Q: What does r2SCAN+rVV10 give for the etch step (*N)SiF3 + HF(g) → *NH + SiF4(g) (HF breaking the last Si-N back bond; once the site has reacted with 2 HF; the site also has a dative bond to *NH2) on a-Si3N4 surface at coverages of 4.3 nm⁻² for NH2 and 4.3 nm⁻² for NH (Si site with initial bond lengths Si–F 1.61, 1.61 and 1.63 Å, Si–N 1.73 and 2.15 Å, cleavage of the 1.73 Å bond, 1.16 nm² surface cell) (remark: one patch of a glass that a learned potential made; one site of one small amorphous model; the saddle covers only part of the step; the surface is metastable, as it has a lower form)?
A: The ZPE correction to Ea (adsorbed state → TS) is -0.05 eV and the zero-point energy correction to the TS energy with respect to the isolated reactants is 0.02 eV.

Q: What does r2SCAN with a full core hole give for an O atom (neighbours Ga at 1.87 Å (which has 4 O), Ga at 1.99 Å (5 O), In at 2.06 Å (4 O); 3.91 Å from the defect) at an O vacancy (charge 0; the missing O was bonded to 3 Ga; nearest metals Ga at 1.4 Å, Ga at 1.9 Å, Ga at 2.3 Å, In at 3.4 Å and Ga at 3.7 Å) in amorphous ternary oxide containing indium and gallium in a mole ratio of 1 to 1 (broadened by 1 eV, energy scale aligned to the experimental peak of ZnO) (remark: such values missed their lab check; a learned potential made the glass)?
A: The energy position of peak 5 of 5 in the O K-edge X-ray absorption near-edge structure is 544.4 eV.

Task: estimate the harmonic transition-state theory on optB88-vdW//rev-vdW-DF2 result for the reaction Ir(C2H4)2(Cp)* → Ir(C2H4)2* + (Cp)* on Si-terminated IrSi(011) (axes b < a < c) (remark: the same calculation in rev-vdW-DF2 missed its lab check on barriers; the barrier may be far too high, as the path may not begin at the reactant's lowest pose; DFT didn't follow the whole path).
Answer: log10 of the rate constant of the forward reaction in s⁻¹ at 200 °C 7.6, log10 of the rate constant of the forward reaction in s⁻¹ at 300 °C 8.8, log10 of the rate constant of the forward reaction in s⁻¹ at 400 °C 9.6, log10 of the reverse reaction rate per site in s⁻¹ at unit coverages and 300 °C -4.0 and log10 of the reactive uptake coefficient per gas-surface collision at T = 300 °C 0.0

Task: estimate the optB88-vdW//rev-vdW-DF2 result for the reaction Al(CH3)3Cl* + ZrCpCl2* → Zr(CH3)CpCl2* + Al(CH3)2Cl* on Al-terminated D023-ZrAl3(110) (remark: this method puts whole depositions too far uphill).
Answer: reaction energy relative to isolated adsorbed species, without coadsorbate interactions -0.09 eV

Task: estimate the r2SCAN ΔSCF on HSE06 geometries result for an N atom (bonded to 2 Si at 1.62 to 1.65 Å with an angle of 132°; 3.8 Å from the defect's centre; 2.6 Å into the amorphous Si3N4 from the interface) at a Si dangling bond (backed by two N and one O) with As in place of the Si (charge -2; at the interface) in a stack of SiO2/Si3N4 (remark: atoms' shifts narrowly missed their lab check; one small model of the interface).
Answer: XPS binding-energy shift of N 1s from the same atom's defect-free value -2.99 eV

Task: estimate the r2SCAN molecular dynamics result for the recoil ejection of Cu from the surface of clean Cu(111) + 4.6 H/nm² (outward normal kick of 5.359 eV, Cu site with 9 Cu-Cu and 2 Cu-H bonds to the surface, 0.91 Å down from the uppermost atom, 0.66 nm² surface cell at 0 K, one trajectory).
Answer: normal component of the Cu kinetic energy after 132.06 fs 0.45 eV and normal component of the Cu kinetic energy after 184.88 fs 0.23 eV

Task: estimate the hybrid DFT (HSE06) result for a complex of a Ca-on-Y substitution and a Si-on-Y substitution in C-type Y2O3 (charge -1, spin 1/2, on the Y site with 6 O at a mean 2.28 Å and the Y site with 6 O at a mean 2.28 Å, about C1 symmetry, nucleus: Y with 6 O at 2.22 to 2.68 Å, 3.89 Å from the atom with the most spin) (remark: hardly checked against measurements for such a metal; this charge is never the stable one; the orbital term is left out, and may be large; the isotropic part lacks core polarization).
Answer: ⁸⁹Y HFC principal value (smallest in magnitude) -56.7 MHz, yttrium-89 principal hyperfine coupling of intermediate magnitude -58.6 MHz and yttrium-89 principal hyperfine coupling of greatest magnitude -72.8 MHz

Q: What does DFT (r2SCAN) give for a N-on-O substitution in rutile GeO2 (P4_2/mnm, no. 136) (total magnetic moment 0 μB for q = +5 and 1 μB for q = +4, metastable configuration at q = +4) (remark: it has rearranged away from the named sites; the same atoms are lower as another defect; an unsure charge correction; such energies were too low in their lab check)?
A: The vertical photoionisation energy for electron release from charge state +4 is 2.48 eV.

Task: estimate the r2SCAN ΔSCF result for a Ga atom (neighbours O at 1.80, 1.81, 1.82 and 1.84 Å; nearest metal Zn at 3.01 Å; 3.75 Å from the defect) at an O vacancy (charge +2; the missing O was bonded to 1 In and 2 Ga; nearest metals In at 2.2 Å, Ga at 2.4 Å, Ga at 3.2 Å, In at 3.7 Å and Ga at 3.8 Å) in a-In–Ga–Zn–O with cation ratio In:Ga:Zn = 3:2:1 (remark: not checked against measurements; a learned potential made the glass; without the cell's charged background, about 0.2 eV higher per unit of positive charge).
Answer: Ga 2p BE shift vs. mean Ga BE of the defect-free film -0.08 eV

Q: What does rev-vdW-DF2 with HSE06 band edges give for a Ca-on-Sc substitution in ScAl7N8 (Cm, no. 8) (ordered alloy, elemental reference states for all atomic chemical potentials) (remark: not checked against measurements)?
A: The E_form (EF at midgap) is 3.07 eV and the preferred defect charge q with the electron chemical potential at mid-gap is -1 e.

Task: estimate the r2SCAN+rVV10 result for non-defect Si-O bond near the interface of a-SiO2 covered by a-HfO2 (1.3 Å into the amorphous SiO2 from interface 1, total charge 0, reaction: among the atoms of Si-O + NH3, a step that breaks Hf-O, Hf-O, Si-O, Si-N and N-H and forms Si-N and O-H) (remark: one path at one site in one model; may include a change elsewhere in the stack; not checked against measurements).
Answer: reaction energy 0.50 eV

Task: estimate the DFT (r2SCAN) result for an O atom (bonded to 1 In, 1 Ga and 1 Zn; 3.92 Å from the defect) at an O vacancy holding one H (charge +1; as H on metal; the missing O was bonded to 1 In and 2 Zn; nearest metals Zn at 1.9 Å, Zn at 1.9 Å, In at 2.8 Å, Ga at 3.2 Å and Ga at 3.4 Å) in amorphous In-Ga-Zn oxide (In:Ga:Zn = 1:1:2) (remark: not checked against measurements; a learned potential made the glass; without the cell's charged background, about 0.2 eV higher per unit of positive charge; with the core hole its sign may differ).
Answer: initial-state O 1s core-level shift (CLS) from the mean O binding energy in the defect-free film 0.17 eV and change in the atom's initial-state O 1s binding energy on introducing the defect 0.08 eV

Task: estimate the DFT (r2SCAN) result for interstitial H near the interface of nitrided SiO2 on Si0.75Ge0.25(110) strained to Si (0.5 Å into the amorphous SiO2 from interface 1, bonded to 1 N at charge +1, bonded to 1 Si at charge -1) (remark: one site in one model; a metastable level in HSE06; the H stays a proton, with its electrons on the stack's own atoms; the same calculation in HSE06 missed its lab check).
Answer: (0/-1) charge transition level above the VBM of Si0.75Ge0.25 0.38 eV

Q: What does r2SCAN on HSE06 geometries give for a W-on-Hf substitution in ferroelectric orthorhombic HfO2 (charge 0, spin 1, about C1 symmetry, nucleus: Hf with 7 O at 2.04 to 2.25 Å, 3.51 Å from the atom with the most spin) (remark: hardly checked against measurements for such a metal; the electron may be partly the host's own; the isotropic part lacks core polarization)?
A: The Hf-177 isotropic HFCC is 5.47 MHz and the ¹⁷⁷Hf anisotropic hyperfine parameter b (A∥ = a + 2b) is 0.32 MHz.

Q: What does RPBE give for diffusion of the pair of substitutional Ru and a vacancy on Ni sites along the (011) twin boundary in MnP-type NiSi (remark: not checked against measurements)?
A: The migration barrier Em, [100] direction is 2.39 eV, the migration barrier Em, [01-1] direction is 2.39 eV, the lowest-direction migration energy relative to bulk is -0.24 eV and the migration barrier in the easiest direction minus the bulk's, plus the segregation energy is -0.51 eV.

Q: What does transition-state theory with Eckart tunneling on PBE0-D3(BJ)//ωB97X-D3(BJ) give for the gas-phase ligand-exchange reaction Ta(CH3)3Cl2 + SiH3N(CH3)2 → Ta(N(CH3)2)(CH3)3Cl + SiH3Cl (remark: not checked against measurements)?
A: The log₁₀[k∞(100 °C)/(cm³ molec⁻¹ s⁻¹)] is -27.3, the log₁₀[k∞(200 °C)/(cm³ molec⁻¹ s⁻¹)] is -25.0, the log₁₀[k∞(300 °C)/(cm³ molec⁻¹ s⁻¹)] is -23.4 and the log₁₀[k∞(400 °C)/(cm³ molec⁻¹ s⁻¹)] is -22.3.

Q: What does DFT (LDA) give for HfO2:Sc (Pca2₁, 12.5% cation-site substitution, 3.12% of O sites vacant for charge balance) ((111)-oriented film at 0% epitaxial strain, biaxial, one Hf28Sc4O62 special quasirandom structure, uniform switching through the t-phase) (remark: the same calculation in r2SCAN+rVV10 missed its lab check; the tetragonal structure is distorted; real films switch at far lower fields)?
A: The intrinsic coercive field for forward switching, from the steepest slope of the energy path is 15.5 MV/cm and the intrinsic coercive field from max. dE/dP along the path, backward switching is 8.1 MV/cm.

Q: What does r2SCAN on r2SCAN+rVV10 geometries give for reacted SiH2Cl2 (split into ClH2Si (on O) and Cl (on Ta)) on am-Ta2O5 with a surface OH concentration of 4.7 per nm² (adsorbed at an areal density of 0.79/nm²) (remark: one small patch, and a learned potential made the glass; the surface is metastable, as it has a lower form; other products may be lower)?
A: The vacuum-level shift upon adsorption (vs. the adsorbate-free surface) is 0.60 eV.

Q: What does DD-PBE0 on HSE06 geometries give for a complex of a Ca-on-Al substitution and a Li-on-Al substitution in AlN (charge -2, spin 1/2, about Cs symmetry, nucleus: Li with 4 N at 1.98 to 2.07 Å, part of the defect, 2.07 Å from the atom with the most spin)?
A: The isotropic HFCC of ⁷Li is -3.51 MHz, the anisotropic ⁷Li hyperfine constant b (A∥ = a + 2b) is 2.60 MHz, the ⁷Li quadrupole coupling constant (QCC) is -0.20 MHz and the site spin magnetisation (Voronoi-cell integration) is 0.003 electrons.

Q: What does transition-state theory on RPBE//r2SCAN+rVV10 give for the etch step CF3I(g) → CF3 (on 1 S) + I (on 1 Zn) (CF3I breaking its C-I bond) on zb-ZnS(110), bare (periodic surface cell, 1.22 nm² in area) (remark: not checked against measurements)?
A: The log10 r (r in s⁻¹ per free site) from the gas phase at 1 Torr, 25 °C is -32.9, the log10 r (r in s⁻¹ per free site) from the gas phase at 1 Torr, 250 °C is -18.1 and the log10 r (r in s⁻¹ per free site) from the gas phase at 1 Torr, 600 °C is -10.1.

Task: estimate the G0W0@ωB97X-D3(BJ)//ωB97X-D3(BJ) result for gaseous MoO2(OH)2 (name: dihydroxodioxomolybdenum) (remark: not checked against measurements).
Answer: negative of the energy of occupied level 1 relative to vacuum, counted from the highest, degenerate levels grouped 11.6 eV, negative of the energy of occupied level 2 relative to vacuum, counted from the highest, degenerate levels grouped 12.2 eV, negative of the energy of occupied level 3 relative to vacuum, counted from the highest, degenerate levels grouped 12.7 eV, negative of the energy of occupied level 4 relative to vacuum, counted from the highest, degenerate levels grouped 13.7 eV, negative of the energy of occupied level 5 relative to vacuum, counted from the highest, degenerate levels grouped 14.2 eV and negative of the energy of occupied level 6 relative to vacuum, counted from the highest, degenerate levels grouped 14.7 eV

Q: What does harmonic transition-state theory on r2SCAN+rVV10//rev-vdW-DF2 give for the reaction Ru(CH3CH)Cp(CO)2* → RuCp(CO)2* + CH3CH* on Ru(10-15) (remark: the same calculation in rev-vdW-DF2 missed its lab check on barriers; an adsorbate's ring lies on the surface, and has nearly left its metal)?
A: The log10 of the reverse reaction rate per site in s⁻¹ at unit coverages and 300 °C is -1.0.

Q: What does HSE06 on r2SCAN geometries give for a Ga atom (bonded to 4 O; 3.33 Å from the defect) at an O vacancy with one H 2.3 Å away (charge +1; as H on metal; the missing O was bonded to 1 In, 1 Ga and 1 Zn; the metals nearest to the vacant site are In at 2.1 Å, Zn at 2.4 Å, Ga at 3.3 Å, In at 3.5 Å and Zn at 3.7 Å) in amorphous InGaZnO4 with a low mass density of 5.24 g cm⁻³ (remark: such values missed their lab check; a learned potential made the glass; includes a lasting rearrangement of the glass)?
A: The nuclear quadrupole coupling constant C_Q of ⁷¹Ga is 15.2 MHz.

Task: estimate the optB86b-vdW result for a bilayer of ZrSSe (Se-Zr-S from the bottom) on GaSe sliding from AbbA BcA to AbbA CaB stacking (sites lettered from the bottom, anions in capitals, strained to a common lattice) (remark: not checked against measurements).
Answer: lattice constant a 3.741 angstrom, change in the electrostatic potential discontinuity, top-side minus bottom-side vacuum 118.7 mV and switchable P_2D (half the absolute change in vertical dipole per area) 0.526 pC/m

Q: What does PBEsol ΔSCF on r2SCAN+rVV10 geometries give for a surface Ti atom (bonded to 5 N and H; 0.1 Å below the adsorbate-free surface's top heavy atom) beside the adsorbed product of the step SiH2(NEt2)2 → SiH2(NEt2)* + NEt2* on bare TiN (100) substrate (adsorbed at an areal density of 0.86/nm²) (remark: its lab check passed, but had no case like this; the program warned about the relaxation's electronic state; the product may have lower forms)?
A: The Ti 2p3/2 core-level shift with respect to the substrate line is -0.12 eV.

Task: estimate the rev-vdW-DF2//r2SCAN+rVV10 result for the removal of one surface atom as IrF6(g) on initially bare Ir(100), after adsorbing 27.2 F per nm² (1.18 nm² cell) (remark: not checked against measurements; a rebuilt layer, which a real surface needn't reach; an upper bound).
Answer: energy required for removal at the least strongly held site found, any ligands being taken from the surface 1.41 eV

Q: What does DFT (PBEsol) give for randomly distributed substitutional P on Al sites in NiAl (Pm-3m, no. 221) (12% of Al sites, equivalent to 6.1 per 100 total lattice sites)?
A: The N(EF) is 0.35 states/(eV atom).

Q: What does hybrid DFT (HSE06) give for an In vacancy near the interface of Al2O3 on As-terminated In0.5Ga0.5As(001) (5.4 Å into the In0.5Ga0.5As from interface 2, the lower As-terminated (001) face of In0.5Ga0.5As against Al2O3, at a site bonded to 4 As) (remark: one site in one model; one charge is only metastable; this method missed its lab check)?
A: The trap energy ET − EV for the -1/-3 transition, with respect to the a-Al2O3 valence band is 4.49 eV, the (-1/-3) charge transition level below the CBM of amorphous Al2O3 is 0.94 eV, the (-2/-3) charge transition level above the VBM of In0.5Ga0.5As is 0.74 eV, the distance below the In0.5Ga0.5As CBM of the Fermi level at which charge states -2 and -3 have equal formation energy is -0.22 eV, the trap energy ET − EV for the -2/-3 transition, with respect to the a-Al2O3 valence band is 4.32 eV and the (-2/-3) charge transition level below the CBM of amorphous Al2O3 is 1.12 eV.

Q: What does r2SCAN-D4//ωB97X-D3(BJ) give for the gas-phase protolysis MoO2(acac)2 + HCl → MoO2(acac)Cl + Hacac (Hacac: acetylacetone (enol), acac: acetylacetonate) (remark: the same calculation in ωB97M-V missed its lab check on activation energies)?
A: The enthalpy of activation at 298 K (singlet pathway, from separated reactants) is 34.6 kJ mol⁻¹.

Q: What does LAK on r2SCAN geometries give for an O atom (bonded to 4 In; 3.06 Å from the defect) at interstitial H (charge -1; as a hydroxyl; nearest metals In at 2.5 Å, In at 2.6 Å, In at 2.8 Å, In at 2.9 Å and In at 3.3 Å) in amorphous ternary oxide containing indium and zinc in a mole ratio of 1 to 2 (remark: such values missed their lab check; a learned potential made the glass; metals trap two of the electrons, and in HSE06 such forms are almost never as stable as charge +1; includes a lasting rearrangement of the glass)?
A: The ¹⁷O NMR quadrupolar coupling parameter C_Q is -2.30 MHz.

Task: estimate the r2SCAN+rVV10 result for the band of the Si-O stretch of OH bonded to Si (mixed with the motion of the slab's own bonds; 2 modes per cell) at the reacting site after the step O-H* + BCl3 → O-BCl2* + HCl on OH-terminated α-cristobalite SiO2(101) with 4.9 single Si-OH groups per nm² (computational cell 1.6 nm² in area) (remark: the product may have lower forms).
Answer: mean length of the bonds involved in the stretch 1.621 angstrom, bond-projected interatomic force constant in Cartesian coordinates 27.5 eV/Å² and relative contribution of the named vibration to the band 71 %

Task: estimate the HISS result for near-interfacial O_i defect in an a-La2O3/a-SiO2 stack (on the amorphous SiO2 side of interface 2 at 4.8 Å, 1 O + 1 Si neighbours in the 0 state and 2 Si in the -2 state) (remark: one site in one model; includes a wider rearrangement of the stack; the defect moves or rebonds away from this site; not converged with the cell's size; its depth differs with its charge; the same calculation in HSE06 missed its lab check).
Answer: trap energy ET − EV for the 0/-2 transition, with respect to the a-La2O3 valence band 1.04 eV